DFT results

compound; system; method; remark; initial-state O 1s binding-energy shift (relative to its element's mean in the defect-free film) [eV]
InGaZnO4 in a low-density amorphous state at 5.24 g/cm³; O atom (neighbours Ga at 1.79 Å (which has 4 O), Ga at 1.87 Å (5 O), Zn at 1.91 Å (4 O)), defect-free, quenched sample 3; r2SCAN meta-GGA; "not checked against measurements; a learned potential made the glass"; -0.49